DFT results

bare MgO(100), surface Mg atom (bonded to 5 O, and to Cl of the adsorbate; level with the adsorbate-free surface's top heavy atom) beside intact adsorbed SiMe3Cl, coverage 0.71 per nm² by PBEsol ΔSCF on r2SCAN+rVV10 geometries (remark: its lab check passed, but had no case like this; at best metastable, as a reacted form is lower) → ΔBE(Mg 2p3/2) vs. the substrate peak 0.60 eV